Simulation summary

r2SCAN+rVV10 run on α-cristobalite SiO2(101) with 4.9 single silanols per nm², band of the O-C stretch of CH2 bonded to C and O (mixed with the rock of CH3 bonded to C; the 2nd highest in wavenumber of 3 such; one mode per cell) at the reacting site after the step O-H* + Hf(OEt)4 → O-Hf(OEt)3* + EtOH, 1.6 nm² cell (remark: not checked against measurements; the product may have lower forms) finished: absolute IR intensity A per cell (E-field perpendicular to the surface) = 0.3 km/mol